First-principles data

BaGa2Si2Sr2 (0 1 0) (space group Immm, No. 71), 12.1 Å film by DFT-r2SCAN -> electron work function 3.42 eV